First-principles data

## α-quartz SiO2 (P3221), Al on Si's site next to Mg on Si's site, in its lowest form at each charge
r2SCAN results
remark: the pair may not be bound; depends on the cell's size; its two charges lie on unlike sites or axes; not checked against measurements
pressure derivative of the (-1/-2) level position above the valence-band maximum: -16 meV/GPa
linear pressure coefficient of E_CBM − ε(-1/-2): 109 meV/GPa

## rhombohedral LaAlO3 (R-3c), Zn on Al's site, in its lowest form at each charge
DD-r2SCAN results
remark: rough, as the host's stress is far from linear; not checked against measurements
pressure derivative of the (0/-1) level position above the valence-band maximum: 3 meV/GPa
linear pressure coefficient of E_CBM − ε(0/-1): -11 meV/GPa